DFT results

HSE06 run on alpha-Al₂O₃, hydrogen at an interstitial site paired with a carbon-on-oxygen substitution, μ_tot(q = +1) = 0 μB, μ_tot(q = 0) = 1 μB finished: generalised configuration coordinate offset ΔQ between the +1 and 0 charge states = 3.72 amu^½ Å, peak atomic displacement for the +1/0 charge-state pair = 0.68 Å
r2SCAN run on a-In-Ga-Mg-O (In:Ga:Mg = 1:1:1) containing an H_i defect, charge -1, H coordinated by 2 In (1.83 Å, 2.10 Å), nearest-neighbour O of H at 2.62 Å (remark: a learned potential made the glass; this method's wavenumbers just missed their lab check) finished: highest harmonic wavenumber of H = 1511 cm-1, net charge on H by Bader partitioning = -0.46 e
RPBE on rescaled r2SCAN geometries run on TaSi2 in P6222, interstitial P, under 1 bar of P2, if no compound forms (remark: not checked against measurements) finished: common logarithm of the equilibrium P-to-host atom ratio in solid solution at 100 °C = -51.3, common logarithm of the equilibrium P-to-host atom ratio in solid solution at 400 °C = -30.8, common logarithm of the equilibrium P-to-host atom ratio in solid solution at 800 °C = -21.3
r2SCAN + T-matrix and Boltzmann transport run on wurtzite AlN in P63mc, interstitial Ru, charge +2, no free-carrier scattering, 1e20 defects/cm³ (remark: this method missed its lab check on dopants that give free carriers; the defect's scattering is probably a little low) finished: ⟨τph-def⁻¹⟩ at 2 THz = 2.2 ns⁻¹, ⟨τph-def⁻¹⟩ at 3 THz = 14 ns⁻¹, ⟨τph-def⁻¹⟩ at 4 THz = 56 ns⁻¹, ⟨τph-def⁻¹⟩ at 6 THz = 240 ns⁻¹, ⟨τph-def⁻¹⟩ at 8 THz = 150 ns⁻¹, ⟨τph-def⁻¹⟩ at 12 THz = 200 ns⁻¹
r2SCAN+rVV10//rev-vdW-DF2 run on reaction Al(CH₃CH(CH₂)CH₃)* + H* → Al* + CH₃CH(CH₃)CH₃* on Al-terminated NiAl(100) (remark: this method puts whole depositions too far uphill) finished: ΔE_rxn (species adsorbed separately) = 0.28 eV
r2SCAN ΔSCF run on amorphous gallium zinc oxide with an atomic Ga:Zn ratio of 5:1, O atom (neighbours Ga at 1.88 Å (which has 5 O), Zn at 1.91 Å (4 O), Ga at 2.01 Å (5 O)), quenched structure 3, no defects (remark: not checked against measurements; a learned potential made the glass) finished: ΔEB(O 1s) with respect to the pristine-film O average = -0.77 eV
B3LYP-D4/C-PCM run on second transition state in the aqueous cleavage of the Si-N bond of Si(CH2SiH3)(OH)2-NHSiH3 (a cluster model of SiCN) by HF with H3PO4, 3 further explicit waters, etchant at 1 mol/L, its parts already together, associative path; at this point: Si-N breaks finished: d(Si–N) for the bond to the leaving group = 2.869 Å, magnitude of the imaginary frequency ν‡ = 59 cm-1
PBEsol ΔSCF on r2SCAN+rVV10 geometries run on hydroxylated monoclinic HfO2(-111), with 2.3 terminal OH, 2.3 bridging OH and 2.3 H2O per nm², surface Hf atom (bonded to 6 O, and to Cl of the adsorbate; 2.0 Å below the adsorbate-free surface's top heavy atom) beside intact adsorbed HfCl4, coverage 0.76 per nm² (remark: its lab check passed, but had no case like this; a bond of the surface opens; less sure for a transition metal in a compound) finished: EB(Hf 4f7/2) − EB(substrate Hf 4f7/2) = 0.31 eV
r2SCAN+rVV10//rev-vdW-DF2 run on TaCp2 adsorbed on N-terminated ε-TaN(10-11) (remark: the same calculation in rev-vdW-DF2 missed its lab check) finished: formation energy relative to Ta(s), CH₄(g) and H₂(g) = 8.81 eV
HSE06 ΔSCF on r2SCAN+rVV10 geometries run on hydroxylated wurtzite ZnO(101̄0), with 3.0 terminal OH, 3.0 bridging OH and 3.0 H₂O per nm² of surface, Al atom (in AlCl2; bonded to 2 Cl, and to 2 O of the surface) of the adsorbed product of the step O-H* + AlCl3 → O-AlCl2* + HCl, surface coverage 0.75 nm⁻² (remark: not checked against measurements; the product may have lower forms) finished: Al 2p3/2 CLS relative to Al coordinated to 3 Cl in an isolated AlCl₃ molecule = -3.40 eV
ωB97M-V//ωB97X-D3(BJ) run on gaseous Co(Me-amd)(NH2NH), Me-amd: N,N'-dimethylacetamidinate (remark: a ground state's spin is unsure) finished: relative energy of the doublet state with respect to the quartet = 1.7 kJ/mol
ωB97X-D3(BJ) run on the gas-phase ligand exchange Ta(CH3O)5 + Si2H6 → TaH(CH3O)4 + CH3OSiH2SiH3 finished: Ta-H bond length in the first product (bond formed by the reaction) = 1.79 Å, Mayer bond order between the newly bonded Ta and H atoms in the first product = 0.98, Hirshfeld partial charge on the Ta atom of the first product = 0.78 e, length of the newly formed Si–O bond in the second product = 1.65 Å, MBO(Si–O) for the new bond in the second product = 1.14, Hirshfeld (stockholder) charge on the reaction-centre Si of the second product = 0.29 e
r2SCAN+rVV10 run on antiparallel bilayer of Bi2Se3 in AbCaB BaCbA stacking, bottom-up stacking notation, uppercase anions (remark: not checked against measurements) finished: energy relative to AbCaB CbAcB stacking = 113.35 meV per unit cell, perpendicular distance between facing atomic planes of neighbouring layers = 3.731 Å
HSE06 run on zircon-type ZrSiO₄, yttrium-on-zirconium substitution paired with a lanthanum-on-zirconium substitution, charge 0, spin 1, about C1 symmetry, nucleus: Zr with 8 O at 2.05 to 2.30 Å, 2.12 Å from the atom with the most spin (remark: the defect's images may have set the spin's place; the isotropic part lacks core polarization) finished: ⁹¹Zr anisotropic hyperfine coupling constant b (A∥ = a + 2b) = 0.24 MHz
rev-vdW-DF2 on r2SCAN+rVV10 geometries run on non-crystalline In₂O₃, reaction In-O + NH3 → In-NH2 + H-O of one molecule with one In-O bond, at one representative 2.16 Å In–O bond, attacked In coordinated by 6 O, leaving O by 4 In at 100°, 110° and 127° to that bond (remark: barely checked against measurements; a learned potential made the glass; other bonds change too; probably about 0.2 eV too low, to judge by coupled cluster on molecules; the search is unsure in glasses with a metal; includes the molecule's move from another atom, where it may react more easily) finished: Ea (from the molecule's lowest state next to the bond) = 0.50 eV
r2SCAN run on RuSi in No. 221, fully relaxed (112)[1̄1̄1] shear deformation finished: normal strain εn across the shear plane at γ = 1.4% = -0.3 %, normal strain εn across the shear plane at γ = 3.5% = -0.7 %, normal strain εn across the shear plane at γ = 7% = -1.0 %, normal strain εn across the shear plane at γ = 10.5% = -0.8 %, normal strain εn across the shear plane at γ = 14% = -0.3 %
RPBE run on Ti diffusing along the (112̄4)[11̄00] STGB of hcp Ru (remark: the same calculation in r2SCAN missed its lab check) finished: substitutional Ti energy relative to the most stable Ti site there = 0.00 eV, ΔE(Ti_Ru–V_Ru) vs. the lowest-energy Ti configuration there = 0.64 eV, ΔE_int for Ti (interstitial or interstitialcy, relative to the most stable Ti state there) = 1.03 eV
r2SCAN run on amorphous Ga-Zn oxide (Ga:Zn = 2:1), O atom (bonded to 2 Ga and 1 Zn; 3.72 Å from the defect) at an O vacancy holding two H (charge 0; as two H on metals; the missing O was bonded to 2 Ga and 1 Zn; nearest metals Ga at 1.7 Å, Ga at 1.9 Å, Zn at 2.0 Å, Zn at 3.0 Å and Ga at 3.1 Å) (remark: not checked against measurements; a learned potential made the glass; with the core hole its sign may differ) finished: initial-state contribution to the O 1s binding energy shift from the average over O atoms in the defect-free film = 0.10 eV, initial-state O 1s core-level binding energy shift relative to the same atom in the defect-free structure = -0.01 eV
DD-r2SCAN run on diamond (C), beryllium substitutional paired with a boron substitutional, energetically preferred configuration in each charge state finished: lowest diagonal component of the elastic dipole tensor in its principal axes, for charge state -1 and a Fermi level at the valence band edge (positive if it swells the crystal) = 5.4 eV, middle of the three eigenvalues of the elastic dipole P, charge state q = -1, Fermi level pinned at the VBM, P > 0 for expansion = 23.1 eV, highest principal component of the elastic dipole tensor, P_max (charge state -1, Fermi level at the valence band maximum, positive for expansion of the host) = 23.1 eV
LAK on r2SCAN geometries run on amorphous Ga2O3, Ga atom (bonded to 4 O; 2.44 Å from the defect) at interstitial H (charge -1; as a hydroxyl; nearest metals Ga at 2.4 Å, Ga at 2.5 Å, Ga at 2.6 Å, Ga at 2.6 Å and Ga at 2.9 Å) (remark: such values missed their lab check; a learned potential made the glass; metals trap two of the electrons; includes a lasting rearrangement of the glass) finished: ⁷¹Ga QCC (C_Q) = -16.8 MHz
r2SCAN+rVV10 run on clean monoclinic WO₃(001) surface, etch step CF4(g) → CF3 (on 1 O) + F (on 1 W) (CF4 breaking its C-F bond), simulation cell with a 1.08 nm² cross-section parallel to the surface finished: ZPVE correction to the activation barrier from the adsorbed state = -0.01 eV, zero-point vibrational energy correction to the TS energy, with separated reactants as the zero of energy = 0.01 eV, ZPE correction to the adsorption energy before reaction = 0.02 eV, ΔE_ZPE for the reaction, from isolated reactants to product = 0.03 eV
r2SCAN with HSE06 band edges run on ordered Ga₀.₁₂₅Al₀.₈₇₅N in No. 8, argon at an interstitial site, ordered alloy (remark: the carriers may be the host's own; a lower state may be missing; the guest may have taken a host atom's site; a charge may not be stable; an unsure finite-size correction; the host's gap may be too narrow) finished: ε(+4/+3) − Ev = 0.15 eV, Ec − ε(+4/+3) = 5.07 eV
B2GP-PLYP-D3(BJ)//ωB97X-D3(BJ) run on gas-phase dissociative electron attachment e⁻ + V(NtBu)Cl3 → V(NtBu)Cl2⁻ + Cl (remark: not checked against measurements) finished: 0 K thermochemical threshold energy = 2.33 eV
HSE06 ΔSCF on r2SCAN+rVV10 geometries run on surface-hydroxylated anatase TiO₂(001) (4.7 OH_t/nm²), O atom (in CH3O3S; bonded to S, and to Ti of the surface; one of 2 alike) of reacted MeSO3H (split into CH3O3S (on Ti) and H (on O)), surface coverage 0.78 nm⁻² (remark: not checked against measurements; the real surface's full reconstruction is left out; other products may be lower) finished: O 1s binding energy minus that of O bonded to S in gaseous CH3SO3H = -0.68 eV
RPBE//rev-vdW-DF2 run on atomic H adsorbed on Ir(211) precovered with 1.6 hfac per nm², 1.82 nm² cell, hfac: hexafluoroacetylacetonate (remark: the same calculation in rev-vdW-DF2 missed its lab check on clean surfaces) finished: formation energy referenced to gas-phase H₂ = -0.60 eV
RPBE//r2SCAN+rVV10 run on initially bare β-Si3N4(10-10), after adsorbing 1.5 HBr per nm², 1.32 nm² cell (remark: a rebuilt layer, which a real surface needn't reach) finished: vacuum-level shift ΔE_vac from the unmodified surface, with the slab-interior potential as reference = -0.41 eV
ωB97M-V//ωB97X-D3(BJ) run on abstraction SiF₄(g) + SiCl₃(g) → SiF₃(g) + SiCl₃F(g) finished: enthalpy of reaction at 298 K = 36.7 kJ/mol, reaction Gibbs free energy (T = 100 °C, p = 1 bar) = 32.6 kJ/mol, reaction Gibbs free energy (T = 200 °C, p = 1 bar) = 31.5 kJ/mol, reaction Gibbs free energy (T = 300 °C, p = 1 bar) = 30.4 kJ/mol, reaction Gibbs free energy (T = 400 °C, p = 1 bar) = 29.2 kJ/mol
PBEsol run on wurtzite ZnS with Mg on 4.17% of the cation sites, stress-free, one quasi-random Zn46Mg2S48 cell, uniform polarization reversal through the layered hexagonal structure (remark: the same calculation in r2SCAN+rVV10 missed its lab check; real films switch at far lower fields) finished: intrinsic coercive field for forward switching, from the steepest slope of the energy path = 37.6 MV/cm, intrinsic Ec from the steepest slope of the path (backward) = 37.1 MV/cm
r2SCAN+rVV10//rev-vdW-DF2 run on reaction Co(iPr-amd)2* → Co(CH3CH(CH3)NC(CH2)NCH(CH3)CH3)(iPr-amd)* + H* on Si-terminated CoSi2(111) precovered with 4.0 I per nm², 1.49 nm² cell, iPr-amd: N,N'-diisopropylacetamidinate (remark: the same calculation in rev-vdW-DF2 missed its lab check on clean surfaces' barriers; may be bound too weakly, as this method favours another spin) finished: forward barrier Ea,fwd, referenced to the adsorbed reactant = 1.85 eV
HSE06 on r2SCAN+rVV10 geometries run on (Y, Ta) co-doped monoclinic Hf₀.₅Zr₀.₅O₂ (P21/c) with 6.25% Y and 6.25% Ta on the cation sites, film constrained in plane to the (001) net of the polar phase, biaxially strained by -2%, own lowest-energy orientation, alloy modeled by one Hf₁₄Zr₁₄Y₂Ta₂O₆₄ SQS (remark: not checked against measurements) finished: energy of the highest filled state with respect to the polar Pca2_1 film's, with the anions as the alignment reference = -0.09 eV, CBM position referenced to the CBM of the polar Pca21 film, using anion alignment = -0.20 eV
r2SCAN run on SiO₂ in No. 92, tetragonal α-cristobalite, [100] shear on (010) planes, relaxed in all other stresses finished: Si-O bond length (most elongated bond of this type) under a shear strain of 38.5% = 1.632 Å, Si-O bond length (most elongated bond of this type) under a shear strain of 42% = 1.637 Å, Si-O bond length (most elongated bond of this type) under a shear strain of 45.5% = 1.640 Å, Si-O bond length (most elongated bond of this type) under a shear strain of 49% = 1.644 Å, Si-O bond length (most elongated bond of this type) under a shear strain of 52.5% = 1.650 Å
r2SCAN+rVV10 run on OH-terminated m-ZrO₂(1̄11) (4.5 bridging OH nm⁻²), N atom (in C4H11N2Zr; bonded to 2 C and Zr, and to Zr of the surface) of the adsorbed product of the step O-Zr(NMe2)3* → O-Zr(NMe2)(NMeCH2)* + HNMe2 (earlier: Zr(NMe2)4 binds at O-H and loses NMe2 as HNMe2), surface coverage 0.75 nm⁻² (remark: the product may have lower forms) finished: N-C bond distance = 1.46 Å, N-Zr bond distance = 2.16 Å, N(adsorbate)-Zr(surface) bond distance = 2.58 Å, height relative to the topmost heavy atom of the surface before adsorption = 1.1 Å